First-principles data

Q: What does DFT-r2SCAN give for cation–anion codoped Pca2₁ Hf0.5Zr0.5O2 (V on 6.25% of cation sites, N on 3.12% of anion sites) (stress-free, one quasi-random Hf15Zr15V2O62N2 cell) (remark: not checked against measurements)?
A: The lattice constant a is 5.288 Å, the lattice constant b is 5.032 Å and the lattice constant c is 5.070 Å.

Task: estimate the DFT-r2SCAN result for a Zn atom (bonded to 5 O; to 4 O without the defect; 2.22 Å from the defect) at interstitial H (charge +1; as a hydroxyl; nearest metals Zn at 2.2 Å, Zn at 2.4 Å, In at 2.5 Å, Ga at 2.7 Å and Ga at 2.8 Å) in InGaZnO4 in the amorphous state (remark: not checked against measurements; a learned potential made the glass; without the cell's charged background, about 0.2 eV higher per unit of positive charge; with the core hole its sign may differ).
Answer: initial-state Zn 1s binding-energy shift (relative to its element's mean in the defect-free film) 0.55 eV and initial-state Zn 1s binding-energy shift (relative to the same atom without the defect) 0.10 eV

Q: What does ωB97M-V//PBE0-D3(BJ) give for the gas-phase reaction Sn(OEt)4 + H2S → Sn(OEt)3(SH) + EtOH (remark: not checked against measurements)?
A: The reaction enthalpy at 298 K is -33.0 kJ/mol, the Gibbs energy of reaction at 298 K and 1 bar is -42 kJ/mol, the Gibbs energy of reaction at 500 K and 1 bar is -50 kJ/mol and the Gibbs energy of reaction at 700 K and 1 bar is -59 kJ/mol.

Q: What does optB88-vdW//rev-vdW-DF2 give for Al(C2H5)Cp adsorbed on Al-terminated RuAl(100) (remark: the same calculation in rev-vdW-DF2 missed its lab check)?
A: The formation energy (against Al(s), CH4(g) and H2(g)) is 5.97 eV.

Task: estimate the r²SCAN+rVV10//rev-vdW-DF2 result for the elementary step CCHC* + * → CHC* + C* on Ru(10-11) (remark: not checked against measurements).
Answer: reaction energy (each species adsorbed separately) -0.95 eV

Task: estimate the r²SCAN+rVV10 result for the reaction Zr-O + H2O → Zr-OH + H-O of one molecule with one Zr-O bond in Zr2Al2O7 in the amorphous state (at one 2.06 Å bond picked as typical, with the attacked Zr bonded to 8 O, and the leaving O to 3 Zr at angles of 111° and 121° to the bond, in the product) (remark: a learned potential made the glass; other bonds change too; the attacked bond doesn't fully break).
Answer: Bader charge of the attacked Zr 2.68 e, Bader charge of the leaving O -1.33 e, Bader charge of the molecule's O -1.37 e and Bader charge of the transferred H 0.61 e

Q: What does PBEsol on HSE06 geometries give for an O-site vacancy in alpha-aluminum(III) oxide (R-3c) (charge +1, spin 1/2, about C2 symmetry, nucleus: Al with 5 O at 1.79 to 1.96 Å, 2.94 Å from the atom with the most spin, mean of 2 alike) (remark: the isotropic part lacks core polarization)?
A: The isotropic ²⁷Al hyperfine coupling a is 38.7 MHz and the axial ²⁷Al hyperfine coupling b (A∥ = a + 2b) is 5.90 MHz.

Task: estimate the DFT-r2SCAN result for an O atom (bonded to 3 Ga at 1.84 to 1.89 Å) in a-In–Ga–Zn–O with cation ratio In:Ga:Zn = 2:3:1 (defect-free, quenched sample 1) (remark: such values missed their lab check; a learned potential made the glass).
Answer: quadrupole coupling C_Q of ¹⁷O 5.43 MHz and field-gradient asymmetry η 0.15